Calculated properties

RbPuP2S7 in P2_1/c, No. 14 by r2SCAN => electron mass (normal to the ab plane) 40 m_e
CsNa(ClO4)2 in R-3m by r2SCAN => electron mass (in the ab plane) 0.53 m_e, electron mass (along c) 0.79 m_e
Pb5O4(SO4) in P2_1/c, No. 14 by r2SCAN => electron mass (at 6° from a) 0.57 m_e, electron mass (at 6° from the normal to the ab plane) 0.87 m_e, electron mass (along b) 0.90 m_e
sodium lead aluminum fluoride NaPbAlF6 in P-31c, No. 163 by r2SCAN => electron mass (in the ab plane) 0.91 m_e, electron mass (along c) 0.70 m_e
C4H14Cl4N2Sn in P2_1/c, No. 14 by r²SCAN+rVV10 => electron mass (along b) 1.6 m_e, electron mass (at 3° from [10−1]) 11 m_e, electron mass (at 26° from the normal to the bc plane) 41 m_e
sodium platinum fluoride Na6PtF12 in P-1, No. 2 by r2SCAN => electron mass (at 8° from [011]) 46 m_e
Rb2AgVBr6 in C2/m by r²SCAN+U+rVV10 => electron mass (along b) 2.8 m_e, electron mass (along a) 39 m_e
francium platinum hydride Fr2PtH2 in I4/mmm, No. 139 by r²SCAN+rVV10 => electron mass (in the ab plane) 0.30 m_e, electron mass (along c) 0.55 m_e
rubidium lithium manganese hydride Rb2LiMnH6 in P-3m1, No. 164 by r2SCAN => electron mass (in the ab plane) 2.5 m_e, electron mass (along c) 1.1 m_e
C3H7BaN3O3S3 in P2_1/c, No. 14 by r²SCAN+rVV10 => electron mass (along b) 2.7 m_e, electron mass (at 2° from c) 3.6 m_e, electron mass (at 2° from the normal to the bc plane) 14 m_e
CaCuN in P42/mmc by r2SCAN => electron mass (in the ab plane) 0.24 m_e, electron mass (along c) 0.50 m_e
CsRbSiSe3 in C2/m, No. 12 by r²SCAN+rVV10 => electron mass (at 21° from [101]) 0.74 m_e, electron mass (along b) 1.1 m_e, electron mass (along [10−1]) 3.0 m_e
LaAlGe2O7 in P2_1/c, No. 14 by r2SCAN => electron mass (along b) 0.40 m_e, electron mass (at 2° from c) 0.43 m_e, electron mass (at 2° from the normal to the bc plane) 0.49 m_e
AgAsS2 in P2_1, No. 4 by r2SCAN => electron mass (at 3° from a) 0.19 m_e, electron mass (along b) 0.85 m_e, electron mass (at 3° from the normal to the ab plane) 1.2 m_e
potassium lanthanum palladium oxide KLaPdO3 in C2/m, No. 12 by r2SCAN => electron mass (along b) 0.18 m_e, electron mass (along a) 2.8 m_e
ordered Mg0.5Hg0.5Te in P-4m2, No. 115 by r²SCAN+rVV10 => electron mass (in the ab plane) 0.11 m_e, electron mass (along c) 0.14 m_e